With r²SCAN+rVV10, we obtain for YCuAu₂ [No. 59] a theoretical VBM–CBM gap of 0.0 eV.
With r²SCAN+U, we obtain for FeF₅ [No. 109] a volume per atom of 12 Å³/atom.